AM05 run on Au10CoNi (space group I4/mmm, no. 139) (remark: not the ground state) finished: net magnetization = 0.18 Bohr magnetons per atom
PET-OMat-S (machine-learned potential) run on TiMnIr8 (space group P4/m, no. 83) finished: S-wave velocity of the polycrystalline material = 2.919 km s⁻¹, θD from the mean sound velocity = 396.3 K